{"compound": "HfO2 with the monoclinic P21/c structure and dual cation substitution by Sc (12.5%) and W (6.25%)", "system": "σ = 0, single SQS configuration, Hf26Sc4W2O64", "method": "r²SCAN+rVV10", "lattice parameter β of the monoclinic cell [degrees]": 99.2, "cell volume normalized per cation site [Å3]": 33.90}
{"compound": "monoclinic ZrO2:(N,Cl) (P21/c, N on 1.56% and Cl on 1.56% of anion sites)", "system": "variable-cell relaxation to zero stress, Zr32O62NCl supercell", "method": "r²SCAN+rVV10", "lattice parameter β of the monoclinic cell [degrees]": 99.0, "cell volume normalized per cation site [Å3]": 35.22}